[PET-OMat-S (machine-learned potential)] W3NbSi8 in C2/m: shear modulus (Hill average) = 153.3 GPa, Young's modulus (Hill average) = 368.1 GPa
[LDA] GaAl2N3 in P3m1, P3m1 order with 17% unlike pairs: energy relative to the P3m1 order with 33% unlike pairs = -1.025 meV/atom